Computed values

Q: What does r²SCAN give for an O atom (bonded to 2 Ga and 1 Zn; 2.61 Å from the defect) at interstitial H (charge -1; as H on metal; nearest metals Zn at 1.7 Å, Zn at 1.7 Å, Ga at 2.8 Å, Zn at 3.4 Å and Ga at 3.5 Å) in a-InGaZnO<sub>4</sub> (remark: not checked against measurements; a learned potential made the glass; usually not the lowest form at this charge; includes a lasting rearrangement of the glass; without the cell's charged background, about 0.2 eV higher per unit of positive charge; with the core hole its sign may differ)?
A: The initial-state O 1s core-level shift (CLS) from the mean O binding energy in the defect-free film is 0.06 eV and the initial-state O 1s core-level shift (CLS) from the same atom's binding energy in the pristine structure is -0.02 eV.

Task: estimate the HSE result for Pd at a substitutional site in elemental silicon-I (charge +1, spin 1/2, about C3v symmetry, nucleus: Pd with 4 Si at 2.38 to 2.40 Å, part of the defect, 2.4 Å from the atom with the most spin) (remark: transition-metal guests' couplings missed their lab check; the orbital term is left out, and may be large).
Answer: principal ¹⁰⁵Pd hyperfine value (smallest in size) 22.0 MHz, principal ¹⁰⁵Pd hyperfine value (middle in size) 22.0 MHz, principal ¹⁰⁵Pd hyperfine value (largest in size) -50.9 MHz and core-polarization part of the isotropic ¹⁰⁵Pd hyperfine coupling 2.30 MHz

Q: What does RPBE ΔSCF on r²SCAN+rVV10 geometries give for a surface W atom (bonded to 10 W, and to Mo of the adsorbate; level with the adsorbate-free surface's top heavy atom; one of 2 alike) beside reacted MoOCl4 (split into Cl2Mo (on W), O (on W) and 2 × Cl (on W)) on bare W(110) surface (coverage 0.88 per nm²) (remark: its lab check passed, but had no case like this; other products may be lower)?
A: The W 4f7/2 XPS peak position on a Fermi-referenced binding-energy scale calibrated with one measured line is 30.92 eV and the ΔBE(W 4f7/2) vs. the substrate peak is -0.47 eV.

Q: What does PBEsol on HSE06 geometries give for As replacing Al in wurtzite aluminium nitride (charge +1, spin 1/2, about Cs symmetry, nucleus: As with 4 N at 1.92 to 2.04 Å, part of the defect, 2.04 Å from the atom with the most spin) (remark: this charge is never the stable one; the isotropic part lacks core polarization; in a test radical the isotropic part was over 25% off the all-electron value)?
A: The Fermi contact hyperfine constant of ⁷⁵As is 5049 MHz and the axial component T of the As-75 hyperfine tensor (A∥ = a<sub>iso</sub> + 2T) is 11.0 MHz.